{"compound": "LaCuSb", "space_group": "I41md", "system": "keeping the LaPtSb lattice", "method": "r2SCAN meta-GGA", "N(E) within ~0.2 eV of E_F [states/eV per atom]": 0.626, "ħω_p (directional average) [eV]": 2.590, "ħω_p,ab [eV]": 2.873, "c-axis Drude plasma frequency [eV]": 1.901, "direction-averaged ρλ [10⁻¹⁶ Ω m²]": 24.46, "ρλ perpendicular to the c-axis [10⁻¹⁶ Ω m²]": 19.89}
{"compound": "RbScTe2", "space_group": "P63/mmc", "method": "DFT (PBEsol)", "remark": "doubtful", "mean electronic dielectric constant ε_∞": 8.480, "direction-averaged n(0)": 2.912}
{"compound": "V3Ti", "space_group": "Cmmm", "method": "HSE06 hybrid DFT", "calculated electronic band gap [eV]": 0.00}
{"compound": "Ba4Tl3InAs4", "space_group": "Cm", "method": "DFT (PBEsol)", "average volume per atom [A^3/atom]": 32.6}
{"compound": "CdZn3S3Se", "space_group": "Pmm2", "method": "r2SCAN meta-GGA", "ΔE_f [eV per atom]": -0.90}
{"compound": "CaMgAgAlS4", "space_group": "I-4", "method": "r2SCAN+D3(BJ)", "m_h* (harmonic average over directions) [m₀]": 1.837, "Γ-point frequency of the computational cell's topmost phonon branch [cm-1]": 434.3, "mixing energy relative to Mg2AgAlS4 and Ca2AgAlS4 in the I-42m structure [meV per atom]": -4.527}
{"compound": "strontium metavanadate", "space_group": "C2/m", "method": "HSE06 hybrid DFT", "calculated electronic band gap [eV]": 4.00}
{"compound": "Y5ScN6", "space_group": "C2/m", "method": "PET-MAD-S 1.6 (machine-learned potential)", "bulk elastic modulus [GPa]": 150}